Computed values

crystal	space group	method	valence-band separation E_v1 − E_v2 [eV]
Ra3CaSn2O6	#164	DFT-r2SCAN	0.85